DFT results

geikielite (magnesium titanate) in #148, (11$\bar{2}$0) in-plane biaxial strain of +3%, no out-of-plane cell relaxation
functional: r²SCAN+D3(BJ)-ATM
mean electronic relative permittivity: 4.356
long-wavelength refractive index (mean over directions): 2.087
experiment: unstrained MgTiO3 (geikielite (hexagonal), R-3): refractive index = 2.19 (mean index)

PTaO4 in Amm2
functional: GGA-PBEsol
highest zone-centre vibration of the computed cell: 1087 cm⁻¹

Ti$_{2}$SSe$_{2}$Te in #156
functional: r²SCAN+rVV10
density of states within about 0.2 eV of the Fermi level: 0.324 states/eV per atom

GaAl$_{6}$As$_{5}$Bi$_{2}$ in #160
functional: GGA-PBEsol
lowest optical phonon at the zone centre (negative if imaginary): 24.50 cm⁻¹
mean lattice thermal conductivity at 300 K: 10.72 W/(m K)
lattice thermal conductivity across the c axis at 300 K: 13.93 W/(m K)
lattice thermal conductivity along the c axis at 300 K: 4.296 W/(m K)
mean lattice thermal conductivity at 300 K with a single isotope of each element: 10.74 W/(m K)